DFT results

Compound & Symmetry & Case & Method & Remark & A$_{iso}$(³¹P) [MHz] & Dipolar ³¹P hyperfine coupling T (A∥ = A$_{iso}$ + 2T) [MHz] \\
\hline
zinc-blende indium phosphide & F$\bar{4}$3m, no. 216 & substitutional Ga on the P site (GaP), charge 0, spin 1, about C3v symmetry, nucleus: P with 4 In at 2.56 to 2.57 Å, 4.18 Å from the atom with the most spin, mean of 6 alike & DD-PBE0 on HSE06 geometries & the ground state is unsure; the isotropic part lacks core polarization & 32.4 & 12.5 \\
zinc-blende gallium phosphide & - & O–vacancy complex (OP–VGa), charge 0, spin 1, about C3v symmetry, nucleus: P with 4 Ga at 2.36 to 2.39 Å, 3.93 Å from the atom with the most spin, mean of 6 alike & r2SCAN on HSE06 geometries & the isotropic part lacks core polarization & 18.0 & 8.19 \\